Simulation summary

When the (010) surface of columbite-type MgV2O6 in Pbcn (ending in 2 O over 2 O, 2 O and MgV2) is calculated with DFT (r2SCAN), the specific surface energy is 0.66 J/m^2.
We ran r²SCAN+rVV10 on a (001) slab of Cs$_3$AsSe$_4$ in Pnma (outermost layer Se, subsurface 2 Cs) and found that its specific surface energy is 0.27 J/m^2.
When a (101) slab of Nb$_5$Si$_3$ in I4/mcm (outermost layer half a plane of Si, subsurface Nb) is calculated with DFT (r2SCAN), the specific surface energy is 2.66 J/m^2.
We ran r²SCAN+rVV10 on the (001) surface of Ca3AlSb3 in Pnma (ending in Ca over CaSb) and found that its specific surface energy is 0.66 J/m^2.
When the (100) surface of TaNb5C4 in C2/m (ending in Nb2C over TaNbC2) is calculated with DFT (r2SCAN), the specific surface energy is 2.35 J/m^2.
When the (110) surface of Mg4RhCu in I422 (ending in half a plane of Mg over Mg) is calculated with DFT (r2SCAN), the specific surface energy is 1.19 J/m^2.
When a (10$\bar{1}$) slab of AlScLa$_2$S$_6$ in P2$_1$/c (outermost layer S, subsurface S and S) is calculated with DFT (r2SCAN), the specific surface energy is 0.72 J/m^2.
When a (001) slab of farringtonite (Mg$_3$P$_2$O$_8$) (outermost layer half a plane of Mg, subsurface O) is calculated with DFT (r2SCAN), the specific surface energy is 0.96 J/m^2.
We ran DFT (r2SCAN) on a (010) slab of ordered ZnTe$_{0.5}$S$_{0.5}$ in Cm (outermost layer Zn$_2$TeS, subsurface Zn$_2$TeS) and found that its specific surface energy is 0.33 J/m^2.
We ran DFT (r2SCAN) on a (110) slab of LiSiB$_6$ in Cmce (outermost layer B, subsurface B and LiSiB$_4$) and found that its specific surface energy is 2.49 J/m^2.
When the (010) surface of RuSbS in P21/c (ending in SbS over Ru) is calculated with DFT (r2SCAN), the specific surface energy is 1.12 J/m^2.
When the (011) surface of Ta6Mo5Mn in Immm (ending in half a plane of Mn over Ta) is calculated with DFT (r2SCAN), the specific surface energy is 3.08 J/m^2.
We ran DFT (r2SCAN) on a (001) slab of CoGeTe in Pbca (outermost layer Te, subsurface Co) and found that its specific surface energy is 0.76 J/m^2.
When a (100) slab of AuAg$_2$Y$_3$ in P4/mmm (outermost layer half a plane of Y, subsurface Ag$_2$Au) is calculated with DFT (r2SCAN), the specific surface energy is 1.34 J/m^2.
We ran DFT (r2SCAN) on a (10$\bar{1}$1) slab of LaSeF in P6$_3$/mmc (outermost layer half a plane of Se, subsurface F) and found that its specific surface energy is 0.69 J/m^2.
We ran DFT (r2SCAN) on a (100) slab of Pt$_4$Si in P4/nmm (outermost layer Pt$_4$Si, subsurface Pt$_4$Si) and found that its specific surface energy is 1.84 J/m^2.
We ran DFT (r2SCAN) on a (01$\bar{1}$2) slab of Al$_9$Sr$_5$ in R$\bar{3}$m (outermost layer Al, subsurface Sr) and found that its specific surface energy is 0.88 J/m^2.
We ran r²SCAN+rVV10 on a (40$\bar{1}$) slab of PdNb$_2$Se$_2$S$_4$ in C2/m (outermost layer Se, subsurface S, Nb, S and Pd) and found that its specific surface energy is 0.33 J/m^2.
We ran r²SCAN+rVV10 on a (100) slab of inverse perovskite Ba$_3$GeO in Pnma (outermost layer 2 Ba, subsurface Ge) and found that its specific surface energy is 0.58 J/m^2.
When a (10$\bar{1}$1) slab of Ga$_2$Cr$_3$V$_3$ in R32 (outermost layer half a plane of Cr, subsurface VCrGa) is calculated with DFT (r2SCAN), the specific surface energy is 2.10 J/m^2.
When a (010) slab of Ga$_2$PdY in Cmcm (outermost layer Pd, subsurface 2 Ga) is calculated with DFT (r2SCAN), the specific surface energy is 1.24 J/m^2.
When a (101) slab of ZnSiSb$_2$ in I$\bar{4}$2d (outermost layer half a plane of Sb, subsurface Zn, Sb and Si) is calculated with r²SCAN+rVV10, the specific surface energy is 0.71 J/m^2.
When a (100) slab of NiYGe in Pnma (outermost layer Y, subsurface NiGe) is calculated with DFT (r2SCAN), the specific surface energy is 1.64 J/m^2.
When a (101) slab of Cu$_2$RhHf in I4/mmm (outermost layer half a plane of Hf, subsurface Cu) is calculated with DFT (r2SCAN), the specific surface energy is 2.33 J/m^2.
We ran DFT (r2SCAN) on a (111) slab of Zn$_2$CuIr in P4/mmm (outermost layer Zn2CuIr, subsurface Zn2CuIr) and found that its specific surface energy is 1.45 J/m^2.
When a (10$\bar{1}$0) slab of Tl$_3$AsO$_4$ in P6$_3$ (outermost layer Tl, subsurface O and Tl) is calculated with DFT (r2SCAN), the specific surface energy is 0.16 J/m^2.
When a (210) slab of Cu$_2$BaTe$_2$ in Pnma (outermost layer Cu, subsurface Cu and Ba) is calculated with r²SCAN+rVV10, the specific surface energy is 0.57 J/m^2.
We ran r²SCAN+U on a (10$\bar{1}$1) slab of Fe$_4$BaO$_7$ in P6$_3$/m (outermost layer O, subsurface O and Fe) and found that its specific surface energy is 1.11 J/m^2.
We ran DFT (r2SCAN) on the (111) surface of Heusler Ni2MnSb in Fm-3m (ending in half a plane of Sb over Ni) and found that its specific surface energy is 1.27 J/m^2.
We ran r²SCAN+U on a (100) slab of WNiLaNaO$_6$ in P2$_1$/m (outermost layer 2 O, subsurface O and Na) and found that its specific surface energy is 1.21 J/m^2.
We ran DFT (r2SCAN) on a (010) slab of RhY$_2$Si$_2$ in C2/m (outermost layer RhY2Si2, subsurface RhY2Si2) and found that its specific surface energy is 1.79 J/m^2.
When a (10$\bar{1}$0) slab of Pd$_2$Mg$_5$ in P6$_3$/mmc (outermost layer half a plane of Mg, subsurface Mg) is calculated with DFT (r2SCAN), the specific surface energy is 0.99 J/m^2.